{"formula": "Zn2Ag6Cu3Si2", "sg": "I-43m, cubic", "xc": "DFT-r2SCAN", "magnetic moment [Bohr magnetons per atom]": 0.00}